With DD-PBE0 on HSE06 geometries, we obtain for the H–Ga complex (H_i–Ga_Al) in w-AlN (charge 0, spin 1/2, about Cs symmetry, nucleus: N with 3 Al at 1.88 to 1.92 Å, 1 Ga at 1.95 Å and 1 H at 2.12 Å, 2.12 Å from the atom with the most spin, mean of 2 alike) (remark: this charge is never the stable one) an isotropic ¹⁴N hfcc of 11.5 MHz, an axial part b of the ¹⁴N hyperfine interaction (A∥ = a_iso + 2b) of 3.43 MHz, an e²Qq/h (¹⁴N) of 0.92 MHz and a Voronoi spin population of the atom of 0.060 electrons.
Calculations on the Zn–Al complex (ZnGa–AlGa) in β-Ga2O3 (charge 0, spin 1/2, on the Ga site with 4 O at a mean 1.84 Å and the Ga site with 6 O at a mean 2.00 Å, about C1 symmetry, nucleus: Al with 6 O at 1.87 to 1.99 Å, part of the defect, 1.96 Å from the atom with the most spin) with r2SCAN on HSE06 geometries (remark: the isotropic part lacks core polarization) yield a ²⁷Al isotropic hyperfine coupling constant of -16.1 MHz and a ²⁷Al anisotropic hyperfine constant b (A∥ = a + 2b) of 0.75 MHz.
Calculations on the band of the Hf-O stretch of OH bonded to Hf and two La (mixed with the skeletal bend at La bonded to eight O; one mode per cell) at the reacting site before the step O-HfCl3* + H2O → O-HfCl2(OH)* + HCl (earlier: HfCl4 binds at O-H and loses Cl as HCl) on hydroxyl-terminated hexagonal La2O3(0001) with a surface OH density of 10.0 nm⁻² (1.2 nm² supercell) with DFT (PBEsol) (remark: not checked against measurements; one of several forms of this termination) yield a per-cell infrared absorption intensity for light polarized normal to the surface of 2.1 km/mol.
Calculations on the band of the antisymmetric C-H stretch of CH3 bonded to Si (6 modes per cell) at the reacting site after the step Hf-O-H* + SiMe3(NMe2) → Hf-O-SiMe3* + HNMe2 (earlier: HfCl4 binds at O-H and loses Cl as HCl, then H2O replaces the grafted group's Cl with OH, releasing HCl (three times)) on (101)-oriented alpha-cristobalite SiO2 with 4.9 Q3 Si-OH surface sites per nm² (1.6 nm² supercell) with r2SCAN+rVV10 (remark: not checked against measurements; the product may have lower forms) yield a per-cell infrared absorption intensity for light polarized normal to the surface of 9.3 km/mol.